Simulation summary

Within LDA, neutral Cu_{i} in orthorhombic indium gallium phosphide (In3Ga2P5) (Imm2) (supercell size: 30 atoms, reference: pure elements) (remark: doubtful: it includes the strain energy of another functional's geometry) is found to have an energy of formation of 1.62 eV.

Within HSE, neutral V_{Ta} in cubic potassium barium tantalum oxide (KBaTa2O6) (Fm-3m) (supercell size: 30 atoms, reference: pure elements) (remark: doubtful: it includes the strain energy of another functional's geometry) is found to have an energy of formation of 10.22 eV.

Neutral P_{i} in triclinic MgCu2P2O8 (P1) (supercell size: 26 atoms, reference: pure elements) was studied in GAM (remark: doubtful: it includes the strain energy of another functional's geometry), where its energy of formation equals 2.25 eV.

Within N12, neutral Co_{Ir} in tetragonal Ta4IrCo intermetallic (P4/mcc) (supercell size: 24 atoms, reference: pure elements) (remark: doubtful: it includes the strain energy of another functional's geometry) is found to have an energy of formation of 0.45 eV.